crystal, space group, functional, result
Sr₂AlSbTe₅, "Cmc2₁, orthorhombic", DFT-HSE06, calculated min. direct gap 1.83 eV; calculated band gap including spin-orbit coupling 1.37 eV; calculated E_g^dir (with SOC) 1.64 eV
Y₃CrC₃, "Cmcm, orthorhombic", DFT-r2SCAN, ⟨V_Bader⟩(Y) 15.0 Å³; ⟨V_Bader⟩(Cr) 14.7 Å³; ⟨V_Bader⟩(C) 18.0 Å³
C12H13N3O3, P-1, r²SCAN+rVV10, effective electron mass at 9° to the c direction 12 m₀; effective electron mass at 9° to the a* axis 25 m₀
CsOsRhP2, I-4m2, DFT-r2SCAN, unscreened Drude plasma frequency ħω_p 2.62 eV; minimum unscreened plasma energy over polarizations 0.76 eV; first (lowest) plasmon energy 0.80 eV; spectral width of the transmission window above the plasmon 0.00 eV; solar absorptance of an opaque sample 63 %; fraction of daylight transmitted by a 10-nm-thick film 33 %